Computed values

[HSE] monoclinic (O2)Bi2F7 (C2/m, no. 12): magnitude of the largest O magnetic moment within atomic spheres = 0.52 Bohr magnetons
[HSE] KTl2VCl6 (R-3): magnitude of the largest V magnetic moment within atomic spheres = 1.75 Bohr magnetons
[HSE] monoclinic KMgMnCl5 (C2/c, no. 15): magnitude of the largest Mn magnetic moment within atomic spheres = 4.34 Bohr magnetons
[HSE] cubic MnNbF6 (Fm-3m, no. 225): magnitude of the largest Mn magnetic moment within atomic spheres = 4.26 Bohr magnetons, magnitude of the largest Nb magnetic moment within atomic spheres = 0.48 Bohr magnetons
[HSE] monoclinic K14Fe4O13 (P2_1/c, no. 14): magnitude of the largest Fe magnetic moment within atomic spheres = 3.73 Bohr magnetons, magnitude of the largest O magnetic moment within atomic spheres = 0.21 Bohr magnetons
[HSE] Fe(CO3)2 (P-3): magnitude of the largest Fe magnetic moment within atomic spheres = 3.96 Bohr magnetons
[HSE] orthorhombic FeCl4 (iron tetrachloride) (Cmmm, no. 65): magnitude of the largest Fe magnetic moment within atomic spheres = 3.87 Bohr magnetons, magnitude of the largest Cl magnetic moment within atomic spheres = 0.12 Bohr magnetons
[HSE] monoclinic Rb2K3IrO6 (C2/m, no. 12): magnitude of the largest Ir magnetic moment within atomic spheres = 0.79 Bohr magnetons, magnitude of the largest O magnetic moment within atomic spheres = 0.23 Bohr magnetons